Simulation summary

Q: What does PBE0-D3(BJ) on r2SCAN+rVV10 geometries give for the reaction Si-CH3 + H2S → Si-SH + CH4 of one molecule with one Si-CH3 bond in p-OSG (SiCOH) with 2 CH3 per 3 Si (cell composition Si27C18O45H54) (for one 1.84 Å Si–C bond selected for low transition-state energy, attacked Si coordinated by 3 O and 1 C, leaving C by 3 H and 1 Si, at 111°, 111° and 111° to the breaking bond) (remark: the same calculation in r2SCAN+rVV10 missed its lab check on reaction energies; the glass is a bond-switching model)?
A: The reaction energy (from the free gas and the empty glass, with the by-product removed to the gas, negative if favourable) is -0.69 eV.

Task: estimate the G0W0@ωB97X-D3(BJ)//ωB97X-D3(BJ) result for gaseous ZnMe(NHMe) (name: methyl(methylamido)zinc).
Answer: binding energy of occupied level 1 (counted from the highest, with levels of like energy grouped) 8.3 eV

Q: What does HSE06 ΔSCF on r2SCAN+rVV10 geometries give for a surface Zn atom (bonded to 3 O, and to O of the adsorbate; 1.2 Å below the adsorbate-free surface's top heavy atom) beside the adsorbed product of the step O-Sn(NMe2)3* + H2O → O-Sn(NMe2)2(OH)* + HNMe2 (earlier: Sn(NMe2)4 binds at O-H and loses NMe2 as HNMe2) on (0001)-oriented wurtzite-phase ZnO, surface-hydroxylated to 5.6 bridging OH groups/nm² (coverage 0.92 × 10¹⁴ cm⁻²) (remark: its lab check passed, but had no case like this; the slab has an unscreened polarization field; the slab's own field lowers the top's lines by roughly 0.2 eV against the substrate's; its calibration, in a metal, may not carry over; the product may have lower forms)?
A: The core-level Zn 2p3/2 binding energy (from the vacuum level of the adsorbate-free surface, calibrated to one measured line) is 1024.17 eV.

Task: estimate the DFT-r2SCAN result for a Ga atom (bonded to 4 O at 1.82 to 1.95 Å) in amorphous Ga-Zn oxide (Ga:Zn = 1:2) (defect-free, quenched sample 6) (remark: such values missed their lab check; a learned potential made the glass).
Answer: quadrupole coupling C_Q of ⁷¹Ga 21.6 MHz and field-gradient asymmetry η 0.79

Q: What does PBE0-D3(BJ)//ωB97X-D3(BJ) give for the gas-phase protolysis Pt(CH3)3Cp + CH3C(O)OH → Pt(CH3C(O)O)(CH3)2Cp + CH4 (remark: the same calculation in ωB97M-V missed its lab check on activation energies)?
A: The activation enthalpy at 298 K (from separated reactants, singlet path) is 109.5 kJ/mol.

Task: estimate the ωB97M-V//ωB97X-D3(BJ) result for gaseous Cr(CO)4(N2) (name: tetracarbonyl(dinitrogen)chromium).
Answer: Cr 3d share of the extra electron's orbital in the relaxed anion 33 %, C 2p share of the extra electron's orbital in the relaxed anion 29 %, N 2p share of the extra electron's orbital in the relaxed anion 15 %, O 2p share of the extra electron's orbital in the relaxed anion 12 %, share of the extra electron's orbital in the relaxed anion that lies outside the free atoms' occupied shells 6 % and root-mean-square radius of the extra electron's orbital in the relaxed anion 2.0 Å

Task: estimate the DFT-PBEsol result for a single Pt atom adsorbed on Mo(110) at a biaxial strain of −3% (remark: not checked against measurements).
Answer: hopping diffusion barrier in the easiest direction 0.596 eV

Task: estimate the ωB97M-V//r2SCAN+rVV10 result for the ligand transfer F* + MoO2Cl2 → Cl* + MoO2FCl, which hands Cl to a top La atom (originally bonded to 9 F) on LaF3(0001) (1.33 nm² cell) (remark: r2SCAN+rVV10 missed its lab check on barriers; a higher saddle may lie on the way; a lower path may exist; other bonds change too).
Answer: reverse barrier (from the adsorbed products) 0.21 eV